Computed values

compound & space group & case & theory & remark & result \\
\hline
amorphous In-Ga-Zn-O (In:Ga:Zn = 1:1:2) & - & O atom (bonded to 1 In and 2 Ga at 1.86 to 2.20 Å), defect-free, quenched sample 2 & HSE06 on r²SCAN geometries & such values missed their lab check; a learned potential made the glass & ¹⁷O NMR quadrupolar coupling parameter C_Q 4.31 MHz \\
bare TiSi$_2$ (001) substrate (C54 phase) & - & surface Si atom (bonded to 2 Si and 3 Ti, and to F of the adsorbate; 0.1 Å below the adsorbate-free surface's top heavy atom) beside reacted WF6 (split into F4W (on Si and Ti), F (on Si and Ti) and F (on Ti)), coverage 0.64 per nm² & r²SCAN on r²SCAN+rVV10 geometries & the thin slab distorts; the surface is metastable, as it has a lower form; other products may be lower & net Bader charge of the silicon atom in the ground state 0.15 e; atoms-in-molecules (AIM) charge on Si with the core vacancy present and its charge counted -0.33 e \\
gas-phase dissociative electron attachment e⁻ + GeH3(vinyl) → GeH2(vinyl)⁻ + H & - & - & CCSD(T)//ωB97X-D3(BJ) & not checked against measurements & thermochemical reaction threshold ΔE(0 K) 1.97 eV \\
AlHI(ads) → AlI(ads) + H(ads) on the Mo(110) surface & - & - & r²SCAN+rVV10//rev-vdW-DF2 & the same calculation in rev-vdW-DF2 missed its lab check; an adsorbate has partly split & E$_a$ from the adsorbed reactant 0.00 eV \\
Ti$_3$Ni$_4$ & R$\bar{3}$ & r2SCAN structure & PBEsol & - & G/A (ballistic) across (0001) 0.540 ×10¹⁵ S/m²; G/A (ballistic) across (10$\bar{1}$0) 0.399 ×10¹⁵ S/m²; G/A (ballistic) across (11$\bar{2}$0) 0.397 ×10¹⁵ S/m²; G/A (ballistic) across (10$\bar{1}$1) 0.511 ×10¹⁵ S/m² \\
a free-standing (0001) film of 4 cation layers cut from layered hexagonal (P63/mmc) ZnO & - & indexed on a 3.4 × 3.4 × 4.4 Å cell, bare & r²SCAN on r²SCAN+rVV10 geometries & not checked against measurements & E$_{surf}$ (mean of both faces) 0.54 J/m2; excess energy over wurtzite bulk (P63mc) 288.7 meV per cation; energy of the crystal that it was cut from relative to the bulk wurtzite (P63mc) phase 118.4 meV per cation; vacuum-level difference ΔE$_{vac}$ between the two sides (absolute value) 0.00 eV \\
the gas-phase dissociative ionization e⁻ + SnH2(CO) → SnH(CO) + H⁺ + 2 e⁻ & - & - & B2GP-PLYP-D3(BJ)//ωB97X-D3(BJ) & not checked against measurements & thermochemical reaction threshold ΔE(0 K) 16.03 eV \\
the gas-phase dissociative ionization e⁻ + Ru(Me-amd)2(CO)2 → Ru(Me-amd)(CO)2⁺ + Me-amd + 2 e⁻ & - & Me-amd: N,N'-dimethylacetamidinato & B2GP-PLYP-D3(BJ)//ωB97X-D3(BJ) & not checked against measurements; a ground state's spin is unsure & thermochemical reaction threshold ΔE(0 K) 10.43 eV \\
amorphous InGaZnO4 of low density (5.53 g/cm³) & - & O atom (bonded to 2 In and 1 Ga; 3.97 Å from the defect) at interstitial H (charge +1; as a hydroxyl; nearest metals Ga at 2.4 Å, In at 2.7 Å, Ga at 2.8 Å, Zn at 2.9 Å and In at 3.5 Å) & LAK on r²SCAN geometries & such values missed their lab check; a learned potential made the glass & ¹⁷O NMR quadrupolar coupling parameter C_Q 3.83 MHz \\
Zn vacancy plus added H near the amorphous Al$_2$O$_3$/amorphous InGaZn$_4$O$_7$ interface & - & 2.4 Å into the amorphous InGaZn4O7 from interface 1 & r2SCAN & one site in one model; shallow levels aren't counted & stable charge state q at E$_F$ = E$_V$ (amorphous InGaZn$_4$O$_7$) 0.00 e; stable charge q with the Fermi energy at the amorphous InGaZn$_4$O$_7$ conduction-band edge -1 e \\
vapor-phase conversion of MoO$_2$I$_2$ and Al(CH$_3$)$_3$ into MoO$_2$(CH$_3$)I and Al(CH$_3$)$_2$I by exchange of ligands & - & - & r²SCAN-D4//ωB97X-D3(BJ) & not checked against measurements; the saddle lies below the separated products & activation enthalpy ΔH‡ at 298 K for the singlet pathway from isolated reactants -46.0 kJ mol⁻¹ \\
WO$_2$F$_2$(ads) → WOF$_2$(ads) + O(ads) on the W(110) surface & - & - & RPBE//rev-vdW-DF2 & - & E$_a$ from the adsorbed reactant 0.12 eV; E$_{TS}$ relative to the gas-phase reactant -2.12 eV \\
gas-phase reaction [AlEt3]2 → 2 AlEt3 & - & - & a collision-limit estimate on PBE0-D3(BJ) & not checked against measurements & log₁₀ of the upper-bound high-pressure-limit rate coefficient in s⁻¹ at 200 °C 9.3; log₁₀ of the upper-bound high-pressure-limit rate coefficient in s⁻¹ at 300 °C 11.1; log₁₀ of the upper-bound high-pressure-limit rate coefficient in s⁻¹ at 400 °C 12.4 \\
wurtzite Al$_{0.75}$Sc$_{0.25}$N with 6.25% Mg on the cation sublattice compensated by V_N on 2.08% of N sites & - & stress-free, one quasi-random Al33Sc12Mg3N47 cell, uniform polarization reversal through the layered hexagonal structure & PBEsol & not checked against measurements & polarisation switching barrier 63.0 meV per formula unit; energy difference between the reversed and initial states at fixed dopant positions 8.0 meV per formula unit \\
beta-Si$_3$N$_4$ & - & In$_{\mathrm{Si}}$ defect, charge -1 & HSE06 & its small supercell probably lowers the symmetry & separation between the indium atom and each of its 3 nearest nitrogen atoms 2.01 angstrom; stretching force constant between indium and each of its 3 nearest nitrogen atoms 15.0 eV/Å²; In–N distance (4th nearest N atom) 2.03 angstrom; spring constant along the line from indium to the 4th closest nitrogen atom 13.7 eV/Å² \\
quartz (SiO$_2$) & P3$_2$21 & Ge$_{\mathrm{Si}}$–N$_{\mathrm{O}}$ pair, charge +1, spin 1, about C1 symmetry, nucleus: O with 1 Si at 1.63 Å and 1 Ge at 1.70 Å, 2.89 Å from the atom with the most spin & PBEsol on HSE06 geometries & - & ¹⁷O hyperfine coupling (A$_{xx}$ + A$_{yy}$ + A$_{zz}$)/3 0.82 MHz; A$_{dip}$(¹⁷O) (A∥ = A$_{iso}$ + 2A_dip) -2.58 MHz; C$_Q$(¹⁷O) -6.83 MHz; Voronoi spin population of the atom 0.035 electrons \\